Calculated properties

Formula, Space group, Case, Method, Remark, Result
iridium, "Fm-3m, cubic", "substrate-free layer, 0.77 nm thick, parallel to the (100) plane, 4 atomic layers", RPBE on rescaled r2SCAN geometries, this method missed its lab check on elements' work functions, work function 5.44 eV
gaseous SiH2ClBr, -, name: bromochlorosilane, ωB97M-V//ωB97X-D3(BJ), -, "Si 3p contribution to the orbital occupied by the extra electron at the optimized anion geometry 44 %; Br 4p contribution to the orbital occupied by the extra electron at the optimized anion geometry 19 %; Si 3s contribution to the orbital occupied by the extra electron at the optimized anion geometry 18 %; Cl 3p contribution to the orbital occupied by the extra electron at the optimized anion geometry 14 %; r_rms (added-electron orbital, anion at its optimized geometry) 2.1 Å"
indium gallium zinc oxide, "P2/m, monoclinic", "hydrogen in an interstitial position adjacent to tungsten replacing indium, with its cations ordered, on the In site with 6 O neighbours at a mean 2.19 Å, net spin 1 μB at charge +3 and 2 μB at charge +2", HSE, "the pair isn't bound at some charges; from an extrapolated curve; such barriers missed their lab check, and real ones can be far lower", "Eb,n (classical, CC diagram, q = +3 before capture) 0.03 eV; electron capture barrier from Marcus theory (initial charge state +3) 0.03 eV; Marcus activation energy for hole capture by the defect in charge state +2 0.67 eV"
aqueous-phase hydrolysis of the Si-N linkage by water in the Si(CH2SiH3)(OH)2-NHSiH3 cluster representing SiCN, -, "3 further explicit waters, in pure water, direct path with no adduct", ωB97M-V/C-PCM//B3LYP-D4, this method missed its lab check, "reactant-complex free energy at 25 °C, referenced to the free reactants 14.5 kJ mol⁻¹; ΔG(TS) vs. isolated reactants at 25 °C (Si–O formation, Si–N scission, 3 H transfers) 103.6 kJ mol⁻¹; G_rel of the product complex (25 °C, reference: infinitely separated reactants) -17.5 kJ mol⁻¹"
gaseous CrO2H2, -, -, PBE0-D3(BJ), -, "total dipole moment 2.05 D; ε_HOMO -9.90 eV; calculated HOMO/LUMO gap, ΔEH-L 5.54 eV; zero-point vibrational energy 55.2 kJ mol⁻¹; S°(298 K) 266 J/(mol K); calculated harmonic wavenumber of the strongest IR absorption band 1159 cm-1"
reaction Ni(acac)* → Ni(CH3C(O)CHC(CH2)O)* + H* on Ni/Si-terminated NiSi(111), -, acac: acetylacetonate, r2SCAN+rVV10//rev-vdW-DF2, "the same calculation in rev-vdW-DF2 missed its lab check; the barrier may be far too high, as the path may not begin at the reactant's lowest pose", activation energy from the adsorbed reactant 1.26 eV
oxidative addition RhCl(CO)2(g) + CH3OH(g) → RhH(CH3O)Cl(CO)2(g), -, -, transition-state theory with Eckart tunneling on PBE0-D3(BJ)//ωB97X-D3(BJ), the same calculation in ωB97M-V missed its lab check on rates; may be far slower at low pressure, common logarithm of the high-pressure limiting rate coefficient in cm³ molecule⁻¹ s⁻¹ at 100 °C -25.4; common logarithm of the high-pressure limiting rate coefficient in cm³ molecule⁻¹ s⁻¹ at 200 °C -23.1; common logarithm of the high-pressure limiting rate coefficient in cm³ molecule⁻¹ s⁻¹ at 300 °C -21.6; common logarithm of the high-pressure limiting rate coefficient in cm³ molecule⁻¹ s⁻¹ at 400 °C -20.5
amorphous In-Ga-Zn-O (In:Ga:Zn = 1:1:4), -, "Zn atom (neighbours O at 1.96, 1.97 and 2.08 Å; H at 1.65 Å; nearest metal Zn at 2.87 Å; 1.65 Å from the defect) at interstitial H (charge -1; as H on metal; nearest metals Zn at 1.7 Å, In at 2.0 Å, Zn at 2.4 Å, Zn at 3.1 Å and Ga at 3.3 Å)", r2SCAN ΔSCF, "not checked against measurements; a learned potential made the glass; usually not the lowest form at this charge; without the cell's charged background, about 0.2 eV higher per unit of positive charge", "EB(Zn 2p) − ⟨EB(Zn 2p, defect-free film)⟩ 0.24 eV"
perovskite SrTiO3 with 1 Ti substituting for Sr and 1 Sr vacancy per 8 formula units, -, "lowest arrangement found, stress-free, space group P1, pseudocubic axes a ≤ b ≤ c", r2SCAN+rVV10, "this method missed its lab check; functionals give different space groups; the cell is polar, so this may be a frozen ferroelectric's response; omits the quantum motion that keeps real SrTiO3 non-polar", frequency of the a-polarised soft phonon 79 cm-1; b-axis soft-mode frequency 228 cm-1; c-axis soft-mode frequency 79 cm-1; fractional soft-mode contribution to ε_ion along a 0.43; soft-mode share of the b-axis lattice permittivity 0.44; soft-mode share of the c-axis lattice permittivity 0.12
gas-phase dissociative ionization e⁻ + HfCp2Me → HfCpMe⁺ + Cp + 2 e⁻, -, -, PBE0-D3(BJ)//ωB97X-D3(BJ), not checked against measurements, 0 K thermochemical threshold energy 10.59 eV
amorphous In-Sn oxide (In:Sn = 9:1), -, -, HSE, a learned potential made the glass; not checked against measurements, atomic contribution of In to the conduction-band edge state 43 %; atomic contribution of Sn to the conduction-band edge state 4 %; atomic contribution of O to the conduction-band edge state 53 %
otherwise H-covered Si(110), -, "reaction SiH3Cl(g) → SiH3* + Cl* (dissociative adsorption) at two top atoms that surface each other across a trough (bare Si and bare Si), 1.25 nm² cell", rev-vdW-DF2//r2SCAN+rVV10, not checked against measurements, "adsorption energy of the reactant before it reacts (negative values mean binding) -0.25 eV; energy of reaction, from isolated reactants to product -2.35 eV"
LaCl3(10-10), -, "reaction La(CH3COO)* + 2 Cl* → La vacancy + LaCl2(CH3COO)(g) at a top La atom (originally bonded to 8 Cl), 1.96 nm² cell", ωB97M-V//r2SCAN+rVV10, not checked against measurements, etch product desorption energy 5.50 eV
AcBbA BcCaB structure of bilayer α-In2Se3 with octahedral sides out and tetrahedral sides in, -, "at -4% biaxial strain, sites lettered from the bottom, anions in capitals", r2SCAN+rVV10, "not checked against measurements; a layer's own planes slip at some shifts, so it may keep its form only by symmetry", Ev relative to the top-surface vacuum level (maximum at k = 0.12 × ΓM from Γ) -6.383 eV; fraction of the VBM probability density in layer 1 from the bottom 0.00 %; fraction of the VBM probability density in layer 2 from the bottom 100 %; E_CBM(Γ) − E_vac (top side) -5.472 eV; contribution of layer 1 from the bottom to the conduction band minimum 50 %; contribution of layer 2 from the bottom to the conduction band minimum 50 %
cleavage of the MoCl4–Br bond in gas-phase MoCl4Br, -, -, B2GP-PLYP-D3(BJ)//ωB97X-D3(BJ), not checked against measurements, BDE at 0 K 1.51 eV
4H-SiC, P63mc, "In on Si's site, on the hexagonal site of Si, net spin 1 μB at charge 0 and 0 μB at charge -1", HSE, "from an extrapolated curve; such barriers missed their lab check, and real ones can be far lower", "classical thermal barrier for hole capture from the 1D configuration-coordinate model, starting charge state -1 0.04 eV"